First-principles data

With PET-OMat-S (machine-learned potential), we obtain for the chromium tungsten molybdenum oxide CrWMo₂O₁₂ [P1, triclinic] (remark: doubtful: the cell and its end members may not have kept one structure) a formation energy referenced to the P21 phases of WMoO₆ and CrMoO₆ of 30.52 meV atom⁻¹.